With HSE06 on r2SCAN geometries, we obtain for an O atom (bonded to 4 Zn at 1.93 to 2.12 Å) in InGaZnO4 (amorphous) (defect-free, quenched sample 8) (remark: such values missed their lab check; a learned potential made the glass) a ¹⁷O quadrupole coupling constant (C_Q) of 3.56 MHz.